Calculated properties

Formula  Symmetry  Functional  Misfit strain for the best simple symmetry-preserving match to Ge(001) [%]
AlMnNi2  Fm-3m  DFT (r2SCAN)  1.6